Calculated properties

We ran PET-OMat-S (machine-learned potential) on MgRhF6 (space group R-3) (remark: without LO-TO splitting) and found that its highest zone-center phonon is 607 cm-1.